Calculated properties

Task: estimate the GGA-PBEsol result for BiCdK (#129).
Answer: energy of formation -0.3 eV/atom